1. low-cristobalite SiO₂(101) carrying 4.9 single silanol (≡Si–OH) sites per nm², etch step (*O)3Ti(OH) + HF(g) → (*O)3TiF + H2O(g) (HF replacing OH; Ti in place of the reacting Si atom), supercell cross-section 1.63 nm²: r²SCAN+rVV10 (remark: the saddle covers only a later part of the step; so low a frequency is only rough) lower bound on the wavenumber of the unstable (imaginary) mode at the TS 88 cm^-1
2. Si(111), with one H on each top Si atom, etch step (*Si)3Si(OH) + H2O(g) + H2O(g) → (*Si)2Si(OH)2 + *SiH + H2O(g) (H2O breaking the Si-Si back bond, with a second H2O as the proton's relay), 1.15 nm² cell: r²SCAN+rVV10 lower bound on the wavenumber of the unstable (imaginary) mode at the TS 1172 cm^-1
3. H-passivated Ge(110), reaction Si3H8(g) + H* → Si2H5* + SiH4(g) (exchange with a surface group; the molecule's Si atom gives one of its own H atoms to the leaving group, and takes the surface's) at a surface Ge atom, periodic surface cell, 1.36 nm²: r²SCAN+rVV10 νi(TS), lower bound 69 cm^-1
4. amorphous Si3N4 with 4.3 NH2 and 4.3 NH per nm², etch step (*N)3SiF + HF(g) + H2O(g) → (*N)2SiF2 + *NH + H2O(g) (HF breaking the Si-N back bond, with H2O as the proton's relay), Si site with initial d(Si–F) = 1.59 Å and d(Si–N) = 1.73, 1.76, 1.78 Å, 1.16 nm² supercell: r²SCAN+rVV10 (remark: one patch of a glass that a learned potential made; one site of one small amorphous model; the surface is metastable, as it has a lower form) ω_imag at the TS, lower bound on its absolute value 179 cm^-1